Calculations on Cd2SnTe3 in R3m with r2SCAN yield a formation energy from the elements of -0.4 eV/atom.
Calculations on NaNO in P2₁/c, No. 14 with r2SCAN+rVV10 yield a formation energy from the elements of -0.9 eV/atom.
Calculations on InTa₇O₁₉ in P6̄c2, No. 188 with HSE06 yield a formation energy from the elements of -2.8 eV/atom.
With r2SCANh, we obtain for triclinic WO₃ a formation energy from the elements of -2.3 eV/atom. When it is measured, the formation enthalpy is -843 kJ/mol (triclinic).
With r2SCAN, we obtain for NiGeO₄ in Cmmm, No. 65 a formation energy from the elements of -1.3 eV/atom.
Calculations on Cs₃SbF₆ in P2₁, No. 4 with r2SCAN yield a formation energy from the elements of -2.8 eV/atom.
Calculations on ZnBe₂S₃ in I4̄m2, No. 119 with HSE06 yield a formation energy from the elements of -1.1 eV/atom.
With HSE06, we obtain for Cs₂I₄O₁₁ in P1, No. 1 a formation energy from the elements of -0.5 eV/atom.
Calculations on BiOF in Pbcm, No. 57 with r2SCAN yield a formation energy from the elements of -1.9 eV/atom.
Calculations on LaScP₂O₂N₄ in C2/c, No. 15 with HSE06 yield a formation energy from the elements of -1.8 eV/atom.
Calculations on ScZr4Os5 in C2/m with r2SCAN yield a formation energy from the elements of -0.6 eV/atom.
With r2SCAN+U, we obtain for BaMo2O4 in Pnma a formation energy from the elements of -2.3 eV/atom.